crystal  system  functional  remark  ΔV_rel (q = +1, E_F = E_V) [Å³]  relaxation volume at charge +1, Fermi level at the bottom of the conduction band [Å³]  slope of defect formation energy vs. (001) biaxial tensile strain, charge state +1, Fermi level at VBM [meV/%]  rate of change of the formation energy with uniaxial-stress tensile strain along [100], q = +1, Fermi energy at the valence band edge, lowest value over orientations [meV/%]  maximum strain derivative of the defect formation energy over orientations, uniaxial tension along [100], charge state +1, Fermi level at the VBM [meV/%]
wurtzite gallium nitride  beryllium–lithium defect pair (Be_{i}–Li_{Ga}), ground-state configuration in each charge state  HSE06 hybrid DFT  not checked against measurements  2.4  8.5  -71  -43  14